Simulation summary

Task: estimate the GGA-PBEsol result for face-centered cubic Pt.
Answer: C<sub>44</sub> 81.07 GPa
In the lab, it shows a C44 of 76.5 GPa (fcc).

Q: What does PBE0@PBE give for W4SSe7 in P3m1?
A: The calculated E<sub>g</sub> (direct) is 2.214 eV.

Task: estimate the PBE+D3(BJ) result for Mg<sub>10</sub>GeBi in C2, #5 (under 1.5 GPa pressure).
Answer: average DOS within approximately ±0.4 eV of the Fermi level 0.435 states/eV per atom

Q: What does GFN1-xTB (tight binding) give for Si<sub>3</sub>GeSn<sub>2</sub> in Imm2, #44 (+1.5% uniaxial strain parallel to [010])?
A: The energy difference ΔE with respect to the unstrained lattice is 1.295 meV/atom and the uniaxial tensile stress (negative in compression) is 1.052 GPa.